Simulation summary

An antimony substitutional on arsenic (Sb_As) in Al₃BP₃As (Pmm2, no. 25) (1-in-4 replacement) was studied in LDA (remark: doubtful: it includes the strain energy of another functional's geometry), where its substitution energy equals 1.25 eV.
Within SevenNet-l3i5 (machine-learned potential), a boron substitutional on phosphorus (B_P) (next to 2 Co, 1 Fe and 1 P) in FeCoP₄ (P2/m, no. 10) (1-in-16 replacement) is found to have a substitution energy of 1.63 eV.
A lead substitutional on arsenic (Pb_As) in ScPd₄As₂ (P4₂/mnm, no. 136) (1-in-8 replacement) was studied in r²SCAN+SOC, where its substitution energy equals 1.15 eV.
Within LDA, an indium substitutional on yttrium (In_Y) in Y₃ScO₆ (R3̄, no. 148) (1-in-12 replacement) (remark: doubtful: it includes the strain energy of another functional's geometry) is found to have a substitution energy of 5.70 eV.